Calculated properties

According to DFT (PBEsol), Pt1 Si1 Zr1 [Pnma, #62] ((001) plane strained biaxially by +1.5%) has an energy relative to the unstrained structure of 7.879 meV/atom and an average in-plane stress (tensile positive) of 5.128 GPa. At the DFT (PBE) level, a two-dimensional structure of Bi2 Se2 Te1 (ε_biax = -1.5% in plane) shows an energy relative to the unstrained structure of 3.832 meV/atom and a mean normal membrane stress (tension positive) of -1.194 N/m. According to PET-OMAD-S (machine-learned potential), Pb2AlNbO6 [P4/mmm] (-1% biaxial strain in the (100) plane) has an energy relative to the unstrained structure of 2.680 meV/atom and an average in-plane stress (tensile positive) of -3.593 GPa. According to DFT-LDA, ordered InGa0.5Al0.5O3 [P-6m2, #187] ((0001) plane strained biaxially by -4.5%) has an energy relative to the unstrained structure of 60.59 meV/atom and an average in-plane stress (tensile positive) of -21.32 GPa. At the PET-OMat-S (machine-learned potential) level, ordered ZnSn0.5Ge0.5N2 [Pc, #7] (ε = +2% along [100], all other strain components zero) shows an energy relative to the unstrained structure of 4.441 meV/atom and a uniaxial stress (+ tensile, − compressive) of 5.439 GPa. At the MACE-MPA-0 (machine-learned potential) level, Cs4 F1 P1 [Pmn21, #31] (+4.5% equibiaxial strain in (001), other strain components zero) (remark: doubtful: it relaxed to a cell whose proportions differ from the given one's by over 8%) shows an energy relative to the unstrained structure of 17.65 meV/atom and an average in-plane stress (tensile positive) of 1.081 GPa. At the PET-MAD-S 1.6 (machine-learned potential) level, Cs1 La1 Nb2 O7 [P4/mmm, #123] (uniaxial strain ε = +2% along [100]) shows an energy relative to the unstrained structure of 3.739 meV/atom and a uniaxial stress (+ tensile, − compressive) of 3.844 GPa. At the MACE-MPA-0 (machine-learned potential) level, Hf3 Nb1 O8 [I-42m, #121] (uniaxial strain ε = -1.5% along [001]) shows an energy relative to the unstrained structure of 2.374 meV/atom and a uniaxial stress (+ tensile, − compressive) of -4.651 GPa.